DFT results

| Crystal | Case | Functional | Remark | Result |
|---|---|---|---|---|
| AlN(0001), with NH2 on three in four of the top Al atoms and NH3 on the rest, carrying the product of Mo(MeCp)(CO)2(NO) → Mo(MeCp)(CO)(NO)* + CO | reaction Mo(MeCp)(CO)(NO)* + H2 → Mo(MeCp)(CO)(NO)(H2) (which leaves the surface), 1.00 nm² cell, gas at 10 Pa | transition-state theory on r2SCAN+rVV10 | not checked against measurements; the polar slab has an unscreened field | common logarithm of the net per-site reaction rate in s⁻¹ at 150 °C, competition from other reactions ignored -6.2; common logarithm of the net per-site reaction rate in s⁻¹ at 250 °C, competition from other reactions ignored -4.3; common logarithm of the net per-site reaction rate in s⁻¹ at 350 °C, competition from other reactions ignored -3.0; common logarithm of the net per-site reaction rate in s⁻¹ at 450 °C, competition from other reactions ignored -2.1 |
| Ru (0001), bare | reaction [C4H7O]* + HfCp2Me2 → Me* + [C4H7O]Hf(C5H5)2Me* (HfCp2Me2 = bis(cyclopentadienyl)dimethylhafnium) at a full inhibitor layer of butanal (bound by butanal → C4H7O* + ½ H2; 3.8 per nm²), less one molecule per cell,, 1.57 nm² cell | rev-vdW-DF2//r2SCAN+rVV10 | not checked against measurements; from a constrained structure, not a true saddle | transition-state energy relative to the separated reactants -0.52 eV; activation energy from the adsorbed state 0.26 eV |
| amorphous SiO2 film surface with an areal OH density of 4.1/nm² | reaction O-[C3H9Si]* + SiH2I2 → O-SiH2I* + [C3H9Si]I at a full inhibitor layer of (dimethylamino)trimethylsilane (bound by SiMe3(NMe2) + H* → SiC3H9* + C2H7N; 2.8 per nm²), 1.45 nm² cell, gas at 10 Pa | transition-state theory on rev-vdW-DF2//r2SCAN+rVV10 | not checked against measurements; one patch of a glass that a learned potential made; the slab has a lower form; with estimated vibrations | log10 of the forward rate constant from the adsorbed state (s⁻¹) at 400 °C -4.5 |
| amorphous WO3 with 4.1 OH per nm² (a model of tungsten's native oxide), carrying the product of O-H* + Ru(cymene)(chd) → O-Ru(chd)(cymene·H)* | reaction Ru(chd)(cymene·H)* + H2 → Ru(cymene·H)(H2)* + chd, 1.46 nm² cell, gas at 10 Pa | transition-state theory on optB88-vdW//r2SCAN+rVV10 | not checked against measurements; a higher saddle may lie on the way; a lower path may exist; an unconfirmed saddle; from a constrained structure, not a true saddle; one patch of a glass that a learned potential made; with estimated vibrations | log10 of the forward rate constant from the adsorbed state (s⁻¹) at 250 °C 0.3 |
| clean TiN(100) surface | reaction [C4H9S]* + RuCpEt(CO)2 → [C4H9S]Ru(C5H5)Et(CO)* + CO (RuCpEt(CO)2 = dicarbonyl(cyclopentadienyl)(ethyl)ruthenium) at a full inhibitor layer of butanethiol (bound by BuSH → C4H9S* + ½ H2; 5.6 per nm²), less one molecule per cell,, 1.78 nm² cell | r2SCAN+rVV10 | not checked against measurements; other bonds change too; the reference layer relaxed to a lower form | net reaction energy with reactants and products at infinite separation 1.84 eV |
| amorphous HfO2 film surface with an areal OH density of 6.7/nm² | reaction [C7H5O2]* + Hf(NMe2)4 → NMe2* + [C7H5O2]Hf(NMe2)3* (Hf(NMe2)4 = tetrakis(dimethylamido)hafnium) at a full inhibitor layer of benzoic acid (bound by PhCOOH + OH* → C7H5O2* + H2O; 5.0 per nm²), 1.19 nm² cell | rev-vdW-DF2//r2SCAN+rVV10 | not checked against measurements; from a constrained structure, not a true saddle; one patch of a glass that a learned potential made | transition-state energy relative to the separated reactants 6.14 eV; activation energy from the adsorbed state 6.80 eV |
| W (110), bare | WCl5 adsorbed on a full inhibitor layer of aniline (bound by aniline → C6H6N* + ½ H2; 2.7 per nm²), less one molecule per cell,, 1.48 nm² cell | transition-state theory on optB88-vdW//r2SCAN+rVV10 | not checked against measurements; with estimated vibrations | activation energy for molecular desorption from the Arrhenius equation at 400 °C 4.40 eV; log10(k_des/s⁻¹) for molecular desorption at 250 °C -24.9; log10(k_des/s⁻¹) for molecular desorption at 400 °C -15.4; log10(k_des/s⁻¹) for molecular desorption at 550 °C -9.4 |
| Cu (111), bare | HfCl4 adsorbed on a full inhibitor layer of methanesulfonic acid (bound by MeSO3H → CH3SO3* + ½ H2; 5.4 per nm²), 1.48 nm² cell | transition-state theory on r2SCAN+rVV10 | not checked against measurements; the reference layer relaxed to a lower form; with estimated vibrations | log10(ν_des / s⁻¹) for desorption of the intact molecule at 250 °C 16.8; log10(k_des/s⁻¹) for molecular desorption at 150 °C 5.0; log10(k_des/s⁻¹) for molecular desorption at 250 °C 7.2; log10(k_des/s⁻¹) for molecular desorption at 350 °C 8.8 |
| wurtzite CoO(0001) with 5.7 bridging OH per nm² (a model of cobalt's native oxide), carrying the product of Ru(dmbd)(CO)3 → Ru(dmbd)(CO)2* + CO | reaction Ru(dmbd)(CO)2* + H2 → Ru(dmbd)(CO)(H2)* + CO, 1.40 nm² cell | HSE06-D3(BJ)//r2SCAN+rVV10 | not checked against measurements; other bonds change too | reaction energy from the separated reactants to the adsorbed products 0.95 eV; net reaction energy with reactants and products at infinite separation 1.13 eV; product desorption energy 0.18 eV |
| amorphous Al2O3 film surface with an areal OH density of 7.2/nm² | GaCl3 adsorbed on a full inhibitor layer of (dimethylamino)trimethylsilane (bound by SiMe3(NMe2) + H* → SiC3H9* + C2H7N; 2.7 per nm²), less one molecule per cell,, 1.11 nm² cell | transition-state theory on optB88-vdW//r2SCAN+rVV10 | not checked against measurements; one patch of a glass that a learned potential made; the slab has a lower form; with estimated vibrations | log10(k_des/s⁻¹) for molecular desorption at 150 °C -7.1; log10(k_des/s⁻¹) for molecular desorption at 250 °C -2.3; log10(k_des/s⁻¹) for molecular desorption at 350 °C 1.0 |
| amorphous MoO3, OH coverage 4.1 nm⁻² (native MoOx model) | bis(ethylcyclopentadienyl)ruthenium adsorbed on a full inhibitor layer of ethanol (bound by EtOH + OH* → C2H5O* + H2O; 3.4 per nm²), less one molecule per cell,, 1.46 nm² cell, gas at 10 Pa | transition-state theory on rev-vdW-DF2//r2SCAN+rVV10 | not checked against measurements; one patch of a glass that a learned potential made; the adsorbed precursor is ionized, so this holds only at about one per cell; with estimated vibrations | log10 θeq of the intact molecule at 250 °C, neglecting reactions -7.9 |
| bare Pt(111) | reaction Ru(tmm)(CO)3 → Ru(tmm)(CO)2* + CO* (Ru(tmm)(CO)3 = tricarbonyl(trimethylenemethane)ruthenium) at a full inhibitor layer of 3-hexyne (bound by hexyne → C6H9* + ½ H2; 3.0 per nm²), 1.67 nm² cell | r2SCAN+rVV10 | a surface atom is drawn up, over an unknown barrier; an unconfirmed saddle; the inhibitors move aside, over an unknown barrier | Ru–C distance of the forming or breaking bond in the activated complex 3.18 angstrom; Ru–Pt distance of the forming or breaking bond in the activated complex 2.81 angstrom; C–Pt distance of the forming or breaking bond in the activated complex 2.53 angstrom |